Computed values

polar orthorhombic (Pca21) ZrO2 with 12.5% Ge on the cation sites, the dopants clustered on neighbouring sites, Zr28Ge4O64 supercell, zero stress by r2SCAN+rVV10 → V/N_cation 33.52 Å3, mean displacement of the anions along the polar axis from the cubic fluorite positions 0.201 Å
intermediate of the gas-phase ligand exchange Rh(Me-amd)(CO)2 + AlH3 → RhH(CO)2 + AlH2(Me-amd), singlet, with both the old and the new bonds; Me-amd: N,N'-dimethylacetamidinate by PW6B95-D3(BJ)//ωB97X-D3(BJ) (remark: not checked against measurements) → ΔH(298 K) relative to separated reactants -208.8 kJ mol⁻¹
Si-terminated bare CoSi2(111) surface (outermost trilayer Si-Co-Si), surface Co atom (bonded to 7 Si, and to Se of the adsorbate; 0.5 Å below the adsorbate-free surface's top heavy atom) beside reacted H2Se (split into HSe (on Co and Si) and H (on Co)), adsorbed at an areal density of 0.91/nm² by r2SCAN ΔSCF on r2SCAN+rVV10 geometries (remark: its lab check passed, but had no case like this; other products may be lower) → Co 2p3/2 CLS relative to the substrate component -0.20 eV, initial-state Co 2p3/2 chemical shift referenced to the substrate signal -0.05 eV, core-hole screening contribution to the Co 2p3/2 BE shift relative to the substrate signal -0.15 eV
rutile TiO2 supercell (8 formula units) with 1 Mg substituting for Ti and 2 F for O, lowest arrangement found, stress-free, space group C2/m, the ideal rutile cell's axes a ≤ b, single domain at 0 K and fixed strain by DFT (LDA) (remark: the same calculation in r2SCAN+rVV10 missed its lab check; undoped rutile TiO2 comes out much too soft) → b-axis large-signal dielectric constant κ for a ±1 MV/cm field swing 85.9, induced dipole moment per unit volume along b in a 1 MV/cm field 7.52 μC cm⁻², stored energy density at 1 MV/cm along the b axis 3.58 J/cm³